Computed values

fluorinated (-111) surface of monoclinic HfO2 with 18.3 F atoms per nm², C atom (bonded to 3 H and N; C-N 1.49 Å) of intact adsorbed Ta(NMe2)5, coverage 0.76 per nm²; r²SCAN on r²SCAN+rVV10 geometries (remark: the surface is metastable, as it has a lower form; a bond of the surface opens); initial-state Bader charge of C (no core hole): 0.32 e; q_Bader(C) with the core hole (hole charge included): -0.79 e; adsorbate Bader electron gain in the core-hole state (overstates charge transfer): 0.09
amorphous LaAlO3, reaction Al-O + NH3 → Al-NH2 + H-O of one molecule with one Al-O bond, at one 1.76 Å bond picked as typical, with the attacked Al bonded to 4 O, and the leaving O to 2 Al and 1 La at angles of 120° and 134° to the bond; PBE0-D3(BJ) on r²SCAN+rVV10 geometries (remark: the same calculation in r2SCAN+rVV10 missed its lab check on reaction energies; a learned potential made the glass; other bonds change too; the search is unsure in glasses with a metal; the attacked bond doesn't fully break); E(product) − E(empty glass) − E(free molecule): 1.10 eV
isolated Cu adatom on two pseudomorphic Zn layers grown on Cu(100); r²SCAN+rVV10 (remark: a lower site may have been missed; the adatom is metastable, as it's lower once it enters or rearranges the surface; the adatom is partly embedded, or the surface buckles under it; probably depends on the cell's size; the added element's arrangement is assumed); energy change on exchange with a top-layer atom: -0.343 eV
Si-O bond breaking by H2O, with assistance from NH3, in the water-solvated Si(OH)F2-OSi(OH)3 cluster model of SiO2, 3 further explicit waters, etchant at 1 mol/L, associative path; ωB97M-V/C-PCM//B3LYP-D4 (remark: this method missed its lab check); Gibbs energy change ΔG for forming the prereaction complex from the separated reactants at 25 °C: -12.8 kJ/mol; relative Gibbs energy of TS1 (Si-O bond forming and H transfer, 25 °C, separated reactants taken as zero): 16.7 kJ/mol; relative Gibbs energy of the intermediate adduct (25 °C, separated reactants taken as zero): -28.3 kJ/mol; ΔG_TS2 relative to the free reactants (Si-O breaking, T = 25 °C): 26.4 kJ/mol; G_rel of the product complex (25 °C, reference: infinitely separated reactants): 2.8 kJ/mol
gallium mononitride, gold replacing gallium, charge -1, spin 1/2, about C3v symmetry, nucleus: N with 3 Ga at 1.88 to 1.90 Å and 1 Au at 2.22 Å, 2.22 Å from the atom with the most spin, mean of 3 alike; PBEsol on HSE06 geometries; isotropic part of the nitrogen-14 hyperfine tensor: 2.18 MHz; ¹⁴N dipolar HFCC A_dip (A∥ = A_iso + 2A_dip): 3.10 MHz; e²Qq/h (¹⁴N): 0.59 MHz; net unpaired spin inside the atomic Voronoi polyhedron: 0.062 electrons
amorphous In-Zn oxide (In:Zn = 5:1), O atom (of a hydroxyl; neighbours Zn at 1.97 Å (which has 3 O), In at 2.13 Å (6 O), In at 2.36 Å (6 O); H at 1.048 Å; 1.05 Å from the defect) at interstitial H (charge -1; as a hydroxyl; nearest metals Zn at 2.4 Å, In at 2.6 Å, In at 2.6 Å, In at 2.7 Å and In at 2.9 Å); r²SCAN (remark: not checked against measurements; a learned potential made the glass; metals trap two of the electrons, and in HSE06 such forms are almost never as stable as charge +1; includes a lasting rearrangement of the glass; without the cell's charged background, about 0.2 eV higher per unit of positive charge; with the core hole its sign may differ); initial-state oxygen 1s core-electron binding energy minus its mean value in the film without defects: -0.11 eV; O 1s binding energy shift without final-state effects, relative to the same atom in the absence of the defect: 0.19 eV
wurtzite AlN [P63mc], Sc on Al's site next to a vacancy of N, charge -1, spin 1, about Cs symmetry, nucleus: Al with 4 N at 1.89 to 1.90 Å, 4.84 Å from the atom with the most spin; PBEsol on HSE06 geometries; ²⁷Al quadrupolar coupling constant: 1.84 MHz; net unpaired spin inside the atomic Voronoi polyhedron: 0.009 electrons
gas-phase dissociation P(NEt2)2(OH) → P(NEt2)2 + OH; r²SCAN-D4//ωB97X-D3(BJ) (remark: not checked against measurements); BDE at 0 K: 3.93 eV
non-crystalline In–Ga–Zn oxide with [In]:[Ga]:[Zn] = 2:3:1, Zn atom (bonded to 4 O at 1.96 to 2.02 Å), defect-free, quenched sample 3; LAK on r²SCAN geometries (remark: such values missed their lab check; a learned potential made the glass); ⁶⁷Zn NQCC (C_Q): 20.0 MHz
Al1 Os1 [No. 221], Br bound to the Os vacancy; r²SCAN (remark: not checked against measurements; the small cell strains the interstitial, raising its energy); log10 of the vacancy concentration per host atom required to trap 50% of the Br at 100 °C: -83.7; log10 of the vacancy concentration per host atom required to trap 50% of the Br at 400 °C: -46.8; log10 of the vacancy concentration per host atom required to trap 50% of the Br at 800 °C: -29.8
bare α-Al2O3(1-102), ordered monolayer of the sulfonic acid C6H6O3S (R-SO3H → RSO3* + H*, R = phenyl, H* on a surface anion), 4.11 molecules per nm², 2 per cell; optB88-vdW on rev-vdW-DF2 geometries (remark: this kind of calculation missed its lab check; such changes were mostly too negative); work function change upon coating (vacuum level shift, no band bending): -1.91 eV
non-crystalline In–Ga–Zn oxide with [In]:[Ga]:[Zn] = 1:4:1, O atom (neighbours Ga at 1.89 Å (which has 5 O), Ga at 1.94 Å (6 O), In at 2.10 Å (6 O)), defect-free, quenched sample 4, 1 eV broadening, energy scale calibrated to ZnO's measured peak; r²SCAN with a full core hole (remark: such values missed their lab check; a learned potential made the glass); photon energy at which the O K-edge absorption cross section first reaches 0.25 Mb: 532.20 eV; absorption-weighted mean photon energy ⟨E⟩ at the O K edge from 528 to 548 eV: 538.78 eV; E_peak (O K-edge XAS, peak 1 of 3): 533.9 eV; E_peak (O K-edge XAS, 2nd of 3 peaks): 539.5 eV; O K-edge absorption peak energy (3rd of 3 peaks): 541.7 eV
a-InGaZnO4 obtained at a quenching rate of 270 K ps⁻¹, Zn atom (neighbours O at 1.91, 1.99 and 2.03 Å; H at 1.70 Å; nearest metal Zn at 2.87 Å; 1.7 Å from the defect) at an O vacancy holding one H (charge -1; as H on metal; the missing O was bonded to 1 In, 1 Ga and 2 Zn; nearest metals Ga at 1.7 Å, Zn at 1.9 Å, In at 2.1 Å, Zn at 2.2 Å and Zn at 3.4 Å); HSE06 ΔSCF on r²SCAN geometries (remark: not checked against measurements; a learned potential made the glass; metals trap two of the electrons, and in HSE06 such forms are almost never as stable as charge +1; without the cell's charged background, about 0.2 eV higher per unit of positive charge); Zn 2p XPS binding energy shift vs. the mean over Zn atoms in the defect-free film: 0.22 eV
non-crystalline In–Ga–Zn oxide with [In]:[Ga]:[Zn] = 1:1:2, O atom (bonded to 4 In; 2.95 Å from the defect) at an O vacancy with one H 4.3 Å away (charge -1; as H on metal; the missing O was bonded to 2 In and 2 Zn; the metals nearest to the vacant site are In at 1.7 Å, Zn at 1.9 Å, Zn at 2.0 Å, Zn at 2.6 Å and Zn at 3.3 Å); LAK on r²SCAN geometries (remark: such values missed their lab check; a learned potential made the glass; it may ionize in a larger cell; metals trap two of the electrons, and in HSE06 such forms are almost never as stable as charge +1; includes a lasting rearrangement of the glass; the sign means little, as η is near 1); nuclear quadrupole coupling constant C_Q of ¹⁷O: -1.52 MHz
clean Al(111), band of the Al-F stretch of F bonded to two Al (one mode per cell) at the reacting site after the step MoF6 → MoF5* + F*, 1.1 nm² cell; GGA-PBEsol (remark: the product may have lower forms); mean length of the bonds involved in the stretch: 1.848 Å
(111)-oriented silicon with its outermost atoms capped 1:1 by CH3, F atom (bonded to C of the surface) of reacted F2 (split into CH3F (with CH3 from the slab, with no bond to the surface) and F (on Si)), coverage 0.87 per nm²; PBEsol ΔSCF on r²SCAN+rVV10 geometries (remark: other products may be lower); E_B(F 1s) (adsorbate-free surface E_vac = 0, calibrated to one experimental line): 691.24 eV
pristine monoclinic ZrO2(-111), S atom (bonded to H and C, and to Zr of the surface; donating an H bond to O) of intact adsorbed MeSH, coverage 0.75 per nm²; r²SCAN ΔSCF on r²SCAN+rVV10 geometries (remark: its lab check passed, but had no case like this; at best metastable, as a reacted form is lower); E_B(S 2p3/2) (adsorbate-free surface E_vac = 0, calibrated to one experimental line): 168.55 eV
H-covered 3C-SiC(001) 2×1 surface, reaction AlCH3(g) + H* → AlH(CH3)* (insertion in a surface bond) at a surface Si atom, 1.52 nm² cell; r²SCAN+rVV10 (remark: not checked against measurements); binding energy before reaction (negative if bound): -0.57 eV; E_rxn (product vs. separated reactants): -1.84 eV
bare Ag(111), ordered monolayer of the phosphonic acid C12H27O3P (R-PO(OH)2 → RPO3* + H2, R = dodecyl), 4.63 molecules per nm², 1 per cell; BEEF-vdW on rev-vdW-DF2 geometries (remark: this kind of calculation missed its lab check; such changes were mostly too negative); work function shift relative to the uncoated surface: 0.77 eV
luzonite Ga3AlAs4, silicon replacing aluminum, an ordered alloy; DD-RSH-CAM + a hydrogenic model with r²SCAN's band mass (remark: this method missed its lab check); (+/0) CTL above the VBM: 1.89 eV; (+/0) CTL below the CBM: 0.00 eV
gaseous BH(OH)2, name: dihydroxyborane; G0W0@ωB97X-D3(BJ)//ωB97X-D3(BJ); ionisation energy of occupied level 7, counted from the highest, degenerate levels grouped: 19.7 eV
F/Mo(110) at a coverage of 4.8 atoms/nm², recoil ejection of MoF2 from the surface, kick along the outward normal to the group MoF2 as a whole with ligands that it shared with its neighbours, which has 10 Mo-Mo and 4 F-Mo bonds to the surface and whose Mo lies 1.37 Å below the highest atom, 0.84 nm² cell at 0 K; RPBE on r²SCAN geometries (remark: the same calculation in r2SCAN missed its lab check on differences between elements' cohesive energies); rigid separation energy of neutral MoF2 from the surface (no atoms relaxed): 9.21 eV
InP (001) (clean, 2x4 mixed-dimer reconstruction), neutral O atom on P's site, 2.77 nm² cell; RPBE//r²SCAN+rVV10 (remark: r2SCAN+rVV10 missed its lab check); segregation energy from the seventh atomic layer to the third atomic layer (negative if favourable): -0.61 eV; E_seg (layer 7 → layer 5), negative if favorable: -0.21 eV
reaction Co(Me-amd)2(g) → Co(s) + 2 C2H4(g) + 4 HCN(g) + 3 H2(g), Me-amd: N,N'-dimethylacetamidinate; ωB97M(2) with measured sublimation enthalpies (remark: the same calculation in ωB97M-V missed its lab check); ΔH_r at 298 K: 5.35 eV
α-AlF3(01-12) at the pentacoordinated surface site, ligand transfer F* + SiCl4 → Cl* + SiFCl3, which hands Cl to a top Al atom (originally bonded to 5 F), 1.92 nm² cell; rev-vdW-DF2//r²SCAN+rVV10 (remark: not checked against measurements); E(most strongly bound state found) − E(separated reactants): -1.07 eV
Hf0.5Zr0.5O2/SiO2 bilayer on (001) silicon, Si atom (bonded to 3 O at 1.65 to 1.66 Å and 1 Si at 2.49 Å; 1.4 Å from the defect's centre; 2.8 Å into the amorphous SiO2 from the Si/SiO2 interface at the channel's lower face) at an O vacancy (charge 0; 1.7 Å into the amorphous SiO2 from the SiO2/Hf0.5Zr0.5O2 interface nearest the channel's lower face) in a stack; PBEsol ΔSCF on HSE06 geometries (remark: atoms' shifts narrowly missed their lab check; one small model of the interface; a final state kept from drawing electrons into an empty level; the frozen core made Si's shifts 12% too large in test molecules; includes this model's interface dipole); Si 2p CLS vs. the average BE inside defect-free Si: 3.33 eV; initial-state Si 2p CLS vs. the mean line of the defect-free Si interior: 2.03 eV; final-state component of the Si 2p CLS (vs. defect-free Si interior average): 1.30 eV
ligand dissociation over Al-terminated Ni2Al3(10-11) (*Ni(CH3N(CH3)CH2C(CH3)O) → *Ni + *CH3N(CH3)CH2C(CH3)O); optB88-vdW//rev-vdW-DF2 (remark: the same calculation in rev-vdW-DF2 missed its lab check; the saddle has no imaginary mode on a rigid slab; an earlier saddle may be higher); activation barrier relative to the adsorbed reactant: 0.81 eV
InP(110) slab with 8.2 HCl per nm² adsorbed on its originally bare surface, removal of one surface atom as InCl(g), 1.47 nm² cell; rev-vdW-DF2//r²SCAN+rVV10 (remark: not checked against measurements; a rebuilt layer, which a real surface needn't reach; an upper bound); removal energy of the most easily removed site found, with surface species providing any ligands: 2.50 eV
germanium, tin-vacancy complex, in its lowest form at each charge; HSE; lowest principal value of the force dipole tensor at defect charge q = -2, Fermi level at the top of the valence band (positive when it dilates the crystal): -21.0 eV; intermediate principal double-force moment of the defect (elastic dipole, positive = expansive), charge -2, Fermi level at the top of the valence band: 0.6 eV; P_1 in the -2 charge state for E_F = E_v (elastic dipole principal values ordered P_1 ≥ P_2 ≥ P_3, positive for dilatation of the crystal): 0.6 eV
monoclinic gallium sesquioxide, aluminum replacing gallium paired with lithium replacing gallium, charge +1, spin 3/2, on the Ga site with 4 O at a mean 1.84 Å and the Ga site with 6 O at a mean 2.00 Å, about C1 symmetry, nucleus: O with 2 Ga at 1.89 to 2.01 Å and 1 Li at 1.93 Å, 3.05 Å from the atom with the most spin; HSE (remark: the ground state is unsure); isotropic ¹⁷O HFCC: -20.2 MHz; ¹⁷O dipolar hyperfine coupling T (A∥ = a_iso + 2T): -41.7 MHz; ¹⁷O quadrupole coupling constant: -12.2 MHz; EFG asymmetry (V_xx − V_yy)/V_zz: 0.51; net unpaired spin inside the atomic Voronoi polyhedron: 0.819 electrons; net s-electron spin within the atom's projector augmented-wave sphere: 0.013 electrons
one Br atom + pristine 1L-MoS2 (1H phase, no substrate); rev-vdW-DF2 on r²SCAN+rVV10 geometries (remark: r2SCAN+rVV10 missed the one such barrier measured; bonds of the sheet break open; new bonds form within the sheet; the top may be in a higher spin state; partly strain, at r2SCAN+rVV10's lattice constant); TS energy for crossing the sheet (free-atom reference): 7.45 eV; permeation transition-state energy relative to ½ Br2: 8.69 eV
tantalum(IV) carbide [No. 225], vacancy-mediated migration of scandium, on Ta's site, paired with a vacancy of Ta; PBEsol on r²SCAN geometries (remark: not checked against measurements); solute–vacancy binding enthalpy at 0 K (positive when the pair is bound): -0.10 eV